First-principles data

crystal & space group & theory & theoretical E$_{g}$ [eV] \\
\hline
C14H12N2NiO2 & P21/c & hybrid DFT (HSE06) & 3.0 \\
Cs$_{2}$NpBr$_{4}$F$_{2}$ & C2/m & hybrid DFT (HSE06) & 3.2 \\
sodium orthogermanate (Na$_{4}$GeO$_{4}$) & P-1 & hybrid DFT (HSE06) & 4.7 \\
KCeBr3 & C2/m & r2SCAN+U & 0.6 \\
C2H6Br2SSe & P21/c & r2SCAN+rVV10 & 2.5 \\
K$_{5}$AuP$_{2}$ & P6$_{3}$/mmc & hybrid DFT (HSE06) & 1.2 \\
Ag2BiCuF8 & P-1 & hybrid DFT (HSE06) & 0.0 \\
TlCuRuCl6 & P21 & hybrid DFT (HSE06) & 1.4 \\
CsK$_{2}$InCl$_{4}$ & P2/m & hybrid DFT (HSE06) & 4.3 \\
ZnCrO(PO4) & C2/c & r2SCAN+U & 2.6 \\
NaYCdF$_{6}$ & P3 & hybrid DFT (HSE06) & 7.5 \\
La$_{2}$NiAuC & P4/mmm & DFT (r2SCAN) & 0.0 \\
Y$_{2}$AlSn & P2$_{1}$/m & DFT (r2SCAN) & 0.0 \\
SrCo2P2N & I4/mmm & DFT (r2SCAN) & 0.0 \\
Eu$_{2}$AlSbO$_{7}$ & Imma & hybrid DFT (HSE06) & 2.5 \\
LiTi$_{2}$(AsO$_{4}$)$_{3}$ & R-3c & hybrid DFT (HSE06) & 4.3 \\